Computed values

compound & space group & case & functional & remark & result \\
\hline
rhombohedral CdPSe₃ & R3̄ & sheet, 1L nanosheet & r2SCAN+D3(BJ) & doubtful & VBM depth below vacuum 5.87 eV \\
monoclinic InGa₂As₃ & Cm & - & rSCAN & doubtful: it includes the strain energy of another functional's geometry & formation enthalpy -0.42 eV atom⁻¹ \\
trigonal TaNb₃S₄Se₄ & P3m1 & substitutional vanadium on the Nb site (site 2 of 3), 1-in-9 replacement & optB88-vdW & doubtful & D(E) averaged from about 0.4 eV below to about 0.4 eV above EF 0.678 states/eV per atom; DOS spin polarization near EF -1.35 % \\
Te2MoO9 & P-3m1 & - & DFT-PBEsol & doubtful & directionally averaged hole effective mass (harmonic mean) 1.252 m_0 \\